When the zirconium manganese iridium silicide Zr₂MnIrSi₂ (space group Pmn2₁) is calculated with r2SCAN, the largest atomic moment is 3.20 μB, the magnetisation is 0.00 T, the size of the spin polarisation at Fermi level is 0.0 % and the lead of parallel spins over the best other order is -88 meV per magnetic atom. When the cesium silver aluminum fluoride CsAgAlF₆ (space group C2/c) is calculated with r2SCAN, the largest atomic moment is 0.52 μB and the magnetisation is 0.00 T. When the uranium rhodium carbide URhC₂ (space group Pmmn) is calculated with r2SCAN, the largest atomic moment is 1.35 μB, the magnetisation is 0.00 T, the size of the spin polarisation at Fermi level is 0.0 % and the lead of parallel spins over the best other order is -16 meV per magnetic atom. We ran r2SCAN on the ytterbium copper germanide YbCuGe (space group P6₃/mmc) and found that its largest atomic moment is 0.37 μB, its magnetisation is 0.00 T, its size of the spin polarisation at Fermi level is 0.0 % and its lead of parallel spins over the best other order is -3 meV per magnetic atom.